DFT results

crystal  space group  system  theory  result
Nb-Mo-Al compound NbMo2Al  P4_2/mmc, No. 131  wavelength: 633, thickness: 10  DFT (PBEsol)  lowest plasma energy E_p over electric-field directions 2.87 eV; reflectivity at 633 nm 58 %; −ε_1/ε_2 at 633 nm 0.00; lightness L* 80; CIELAB a* 1; CIE b* -2
barium nitride Ba2N3  P-1, No. 2  wavelength: 633, thickness: 10  r2SCAN meta-GGA  lowest plasma energy E_p over electric-field directions 0.84 eV; optical transmission window width above the lowest-energy plasmon 0.00 eV; reflectivity at 633 nm 58 %; −ε_1/ε_2 at 633 nm 0.65; lightness L* 74; CIELAB a* 3
ThMg3C  Cmcm  wavelength: 532, thickness: 10  DFT (PBEsol)  lowest plasma energy E_p over electric-field directions 2.95 eV; E_p,mid/E_p,max of the three principal plasma energies 0.96; reflectivity at 532 nm 68 %; −ε_1/ε_2 at 532 nm 0.90; lightness L* 86; CIELAB a* -1
Li2PdSn2  P-3m1  wavelength: 633, thickness: 10  DFT (PBEsol)  lowest plasma energy E_p over electric-field directions 3.35 eV; E_p,mid/E_p,max of the three principal plasma energies 1; reflectivity at 633 nm 58 %; −ε_1/ε_2 at 633 nm 0.76; lightness L* 73; CIELAB a* 9
Rb-Au compound Rb4Au3  I-43d, No. 220  -  r2SCAN meta-GGA  lowest plasma energy E_p over electric-field directions 1.80 eV; solar absorptance of a flat surface 76 %; −ε_1/ε_2 at 633 nm 0.00; reflectivity at 633 nm 3 %; visible light transmittance of a film 10 nm thick 91 %; absolute reflectance anisotropy between polarizations at 633 nm 0 points
double perovskite LiBa2OsO6  -  -  r2SCAN meta-GGA  lowest plasma energy E_p over electric-field directions 1.14 eV; solar absorptance of a flat surface 75 %; −ε_1/ε_2 at 633 nm 0.00; reflectivity at 633 nm 23 %; visible light transmittance of a film 10 nm thick 66 %; absolute reflectance anisotropy between polarizations at 633 nm 0 points
K-Zn-Bi compound KZn2Bi2  I4/mmm, No. 139  -  r2SCAN+rVV10  lowest plasma energy E_p over electric-field directions 0.82 eV; solar absorptance of a flat surface 54 %; −ε_1/ε_2 at 1550 nm 3.45; reflectivity at 1550 nm 74 %; absolute reflectance anisotropy between polarizations at 1550 nm 60 points
Li-Ca-Pd compound LiCaPd  Pnma, No. 62  wavelength: 633, thickness: 10  DFT (PBEsol)  lowest plasma energy E_p over electric-field directions 3.27 eV; reflectivity at 633 nm 57 %; −ε_1/ε_2 at 633 nm 0.42; lightness L* 79; CIELAB a* 0.00; CIE b* 4
Sc2NBr2  P-3m1, No. 164  -  r2SCAN+rVV10  lowest plasma energy E_p over electric-field directions 0.70 eV; solar absorptance of a flat surface 69 %; −ε_1/ε_2 at 633 nm 0.00; reflectivity at 633 nm 13 %
scandium rhodium oxide Sc2RhO2  I4/mmm, No. 139  wavelength: 633, thickness: 10  DFT (PBEsol)  lowest plasma energy E_p over electric-field directions 1.85 eV; reflectivity at 633 nm 23 %; −ε_1/ε_2 at 633 nm 0.00; lightness L* 62; CIELAB a* -3; CIE b* -15
calcium gold phosphide CaAu3P2  P6_3/mmc, No. 194  wavelength: 633, thickness: 10  DFT (PBEsol)  lowest plasma energy E_p over electric-field directions 0.43 eV; optical transmission window width above the lowest-energy plasmon 0.00 eV; reflectivity at 633 nm 33 %; −ε_1/ε_2 at 633 nm 0.00; lightness L* 69; CIELAB a* -4
HfSiSe  P4/nmm  wavelength: 633, thickness: 10  DFT (PBEsol)  lowest plasma energy E_p over electric-field directions 1.83 eV; reflectivity at 633 nm 43 %; −ε_1/ε_2 at 633 nm 0.00; lightness L* 72; CIELAB a* 0.00; CIE b* 0.00
ordered Ba0.5Ca0.5NbO3  Imm2, No. 44  -  r2SCAN meta-GGA  lowest plasma energy E_p over electric-field directions 4.37 eV; solar absorptance of a flat surface 45 %; −ε_1/ε_2 at 633 nm 1.11; reflectivity at 633 nm 47 %; visible light transmittance of a film 10 nm thick 93 %; absolute reflectance anisotropy between polarizations at 633 nm 6 points
SrCa3Bi4  Pm-3m  -  r2SCAN meta-GGA  lowest plasma energy E_p over electric-field directions 3.31 eV; solar absorptance of a flat surface 55 %; −ε_1/ε_2 at 633 nm 1.49; reflectivity at 633 nm 67 %; daylight transmission through a film of thickness 10 nm 76 %
YHfN2  R-3m  -  r2SCAN meta-GGA  lowest plasma energy E_p over electric-field directions 6.22 eV; solar absorptance of a flat surface 27 %; −ε_1/ε_2 at 633 nm 4.98; reflectivity at 633 nm 87 %; absolute reflectance anisotropy between polarizations at 633 nm 7 points; E_p,mid/E_p,max of the three principal plasma energies 0.92
Li-Hg-Bi compound Li5Hg2Bi5  I4mm, No. 107  wavelength: 1000, thickness: 10  r2SCAN+rVV10  lowest plasma energy E_p over electric-field directions 2.59 eV; reflectivity at 1000 nm 85 %; −ε_1/ε_2 at 1000 nm 2.09; lightness L* 94; CIELAB a* 1; CIE b* 3
lithium zirconium sulfide Li2Zr5S8  C2/m, No. 12  -  r2SCAN meta-GGA  lowest plasma energy E_p over electric-field directions 3.02 eV; solar absorptance of a flat surface 49 %; −ε_1/ε_2 at 633 nm 0.84; reflectivity at 633 nm 53 %; visible light transmittance of a film 10 nm thick 76 %; absolute reflectance anisotropy between polarizations at 633 nm 21 points
Au2Sb4Te3  P-3m1, No. 164  wavelength: 633, thickness: 10  DFT (PBEsol)  lowest plasma energy E_p over electric-field directions 5.93 eV; E_p,mid/E_p,max of the three principal plasma energies 0.87; reflectivity at 633 nm 88 %; −ε_1/ε_2 at 633 nm 2.31; lightness L* 95; CIELAB a* 0.00
BaGeSiH  P4/nmm, No. 129  wavelength: 633, thickness: 10  r2SCAN meta-GGA  lowest plasma energy E_p over electric-field directions 1.69 eV; reflectivity at 633 nm 38 %; −ε_1/ε_2 at 633 nm 0.00; lightness L* 66; CIELAB a* 4; CIE b* -5
platinum silicide Pt8Si  Cmmm, No. 65  wavelength: 633, thickness: 10  DFT (PBEsol)  lowest plasma energy E_p over electric-field directions 4.24 eV; E_p,mid/E_p,max of the three principal plasma energies 0.96; reflectivity at 633 nm 71 %; −ε_1/ε_2 at 633 nm 0.76; lightness L* 85; CIELAB a* 1
Y4CI5  C2/m  -  r2SCAN+rVV10  lowest plasma energy E_p over electric-field directions 0.44 eV; solar absorptance of a flat surface 73 %; −ε_1/ε_2 at 633 nm 0.00; reflectivity at 633 nm 27 %; visible light transmittance of a film 10 nm thick 66 %; absolute reflectance anisotropy between polarizations at 633 nm 12 points
Na-Zn-Bi compound NaZn2Bi2  I4/mmm, No. 139  -  r2SCAN+rVV10  lowest plasma energy E_p over electric-field directions 1.48 eV; solar absorptance of a flat surface 48 %; −ε_1/ε_2 at 1550 nm 3.14; reflectivity at 1550 nm 75 %; absolute reflectance anisotropy between polarizations at 1550 nm 57 points
lithium copper chloride Li18Cu5Cl15  Amm2, No. 38  -  r2SCAN meta-GGA  lowest plasma energy E_p over electric-field directions 0.00 eV; solar absorptance of a flat surface 68 %; E_p,mid/E_p,max of the three principal plasma energies 0.99
Ti-Rh compound TiRh2  Pnma, No. 62  wavelength: 633, thickness: 10  r2SCAN meta-GGA  lowest plasma energy E_p over electric-field directions 2.10 eV; reflectivity at 633 nm 57 %; −ε_1/ε_2 at 633 nm 0.00; lightness L* 80; CIELAB a* 1; CIE b* -2